Computed values

According to r²SCAN, cubic Laves phase Cr2Ta(210) (without spin polarization) has a specific surface energy of 3.64 J/m². At the r²SCAN level, WZrTeO8 [No. 1] shows a mass per unit volume of 6.59 g cm⁻³, an E_hull (compound itself excluded from the hull) of 68 meV/atom and an E_coh of 5.67 eV per atom. At the HSE06 level, RhSn10Ge4SbO32 [Cm] shows a ΔE_f of -1.59 eV per atom. According to HSE06, Mg2SrN2 [No. 164] has a calculated energy gap of 2.97 eV. At the r²SCAN level, AlAuPd6(31-2) [No. 12] (remark: on (31−2), nearest to Al and Pd) shows a r2SCAN E_act for surface dissociation of H2O (gas-phase initial state) of 0.00 eV, a ΔE‡_diss(H2O*, r²SCAN) of 0.51 eV, a H2O dissociation TS energy (r2SCAN) of 0 eV and a dissociative chemisorption energy of H2O with fragments on neighbouring sites at the r²SCAN level of -0.89 eV. At the r²SCAN level, ZnNa2GeO4 [No. 7] (element: Na) shows a sodium binding energy (weakest-bound atom) of 4.73 eV, a voltage to remove the most loosely bound sodium atom of 4.73 V, an effective volume of the most weakly bound Na atom of -2.2 Å^3, a change in total magnetization of the cell upon extraction of one sodium atom of 1 μ_B and an initial Na extraction voltage of 4.73 V. At the r²SCAN level, AgGaGe2O6 [C2/c] shows a bulk modulus B of 124 GPa. According to r²SCAN+rVV10, Ta3Mn2S6 [No. 20] (remark: the magnetic order is undecided) has a largest site-resolved magnetic moment of 3.87 μ_B, a spontaneous magnetization of 0.00 T and a magnitude of the spin polarization at the Fermi level of 0.00 %. At the r²SCAN level, InNiPr [No. 189] shows a mean atomic volume of 21.8 A^3/atom. At the r²SCAN+rVV10 level, Al3KAs2S2 [No. 119] shows a mean atomic volume of 22.9 A^3/atom. At the DD-r²SCANH with spin-orbit coupling level, NaSbSe2 [No. 15] shows a DD-r²SCANH direct–fundamental gap difference E_g,dir − E_g of 0.02 eV. According to r²SCAN, KGeTaO5 [No. 52] has a mass per unit volume of 5.01 g cm⁻³, an E_hull (compound itself excluded from the hull) of 8 meV/atom and an E_coh of 5.87 eV per atom.